| Compound | Symmetry | Case | Functional | Remark | Result | measured |
|---|---|---|---|---|---|---|
| NbZr3C4 | R-3m, no. 166 | C_i^{0} center, supercell size: 32 atoms, reference: pure elements | PBEsol | - | defect formation energy 3.77 eV | - |
| ordered Sc0.5In0.5N | R-3m, no. 166 | Va_N^{0} center (next to 3 In and 3 Sc), 32 atoms per supercell | PBE | - | calculated largest spacing between adjacent energy levels near the Fermi level 0.823 eV; calculated energy of the lowest unoccupied state relative to the highest occupied state 0.000 eV | - |
| Sn2Pb2SO3 | - | 2D sheet | PBEsol | - | E_vac − E_VBM 4.48 eV | - |
| β1-AlCu3 | - | Va_Cu^{0} center (next to 4 Al and 4 Cu), Al-rich limit, 32-atom supercell | SevenNet-l3i5 (machine-learned potential) | - | defect formation energy 0.34 eV | - |
| beta-tin difluoride | - | (001)-oriented surface, 16.5 Å thick | PET-MAD-S 1.6 (machine-learned potential) | doubtful: the cells may differ in a second way, such as a distortion that only some of them made, so their differences needn't come from the stated change | surface energy per unit area 0.15 J/m^2 | - |
| ordered CdS0.5Se0.5 | P4/nmm, no. 129 | (100)-oriented surface, 4.0 Å thick | r2SCAN | - | surface energy per unit area 0.46 J/m^2 | - |
| Cu3In2YO6 | C2/m, no. 12 | - | PBEsol | - | mean atomic volume 14.1 Å³/atom | - |
| Zn3Hg3STe5 | P3m1, no. 156 | - | PBEsol | - | arithmetic mean of the Voigt and Reuss shear moduli 17.36 GPa; aggregate Young's modulus Y (VRH) 46.45 GPa; second-order elastic constant C11 70.22 GPa; second-order elastic constant C12 37.97 GPa; second-order elastic constant C13 31.03 GPa | - |
| PdCoSi2 | P21, no. 4 | - | PBE | - | lattice constant a 4.640 Å; lattice parameter b 4.665 Å; c lattice constant 4.658 Å; mass density 7.300 g/cm³; mean NN distance 2.401 Å; angle β between the conventional lattice vectors a and c 91.88 degrees | - |
| ordered NbAs0.5P0.5 | Imm2, no. 44 | - | PBE | doubtful | mean density of states in a window of roughly ±0.2 eV centred on EF 0.170 states/eV per atom; avg. Fermi velocity vF 3.113 10⁵ m/s | - |
| VMoS4 | Pmma, no. 51 | 2D sheet, 3L | optB88-vdW | - | mean density of states in a window of roughly ±0.2 eV centred on EF 0.552 states/eV per atom | - |
| A15 GaNb3 | - | Cd_Ga center, Cd doping level: 12.5% | PBEsol | - | lattice constant a 5.133 Å; average bond length at the dopant site (12 nearest neighbors) 2.935 Å; volume change per atom 0.889 % | - |
| AsSbS3 | C2/m | - | r2SCAN+D3(BJ) | - | calculated largest spacing between adjacent energy levels near the Fermi level 0.903 eV; calculated energy of the lowest unoccupied state relative to the highest occupied state 0.903 eV | AsSbS3 (amorphous): optical gap = 1.93 eV (film, 298 K, indirect allowed Tauc fit, as-prepared, optical transmission) |
| ordered Sn0.5Si0.5O2 | C2221, no. 20 | Cl_O center (site 2 of 2), Cl doping level: 12.5% | LDA | doubtful: differences from other cells or methods may come from unequal k-meshes, smearings or other settings | largest local spin magnetic moment μ_spin 0.129 μ_B | - |
| Zn2CdO3 | Cm, no. 8 | Cd_Zn^{0} center (site 2 of 4), supercell size: 36 atoms, reference: pure elements | PET-OMat-S (machine-learned potential) | - | defect formation energy 0.97 eV | - |
| Al5Zn2 | C2/m, no. 12 | Hg_Zn center, 1 of 10 replaced | PBE | - | mean density of states in a window of roughly ±0.4 eV centred on EF 0.358 states/eV per atom | - |